Computed values

Crystal & Symmetry & System & Method & Result \\
\hline
4H-germanium & P63/mmc, #194 & (0001) slab, 20.0 Å film, hydrogen-capped & PET-OMat-S (machine-learned potential) & γ (relative to bulk and molecular H2) 0.222 J m⁻² \\
rhombohedral ordered Cs0.5Rb0.5H & R-3m, #166 & neutral vacancy on the Rb sublattice (VRb), 28-atom cell, from the pure elements & MACE-MPA-0 (machine-learned potential) & energy of formation 1.13 eV \\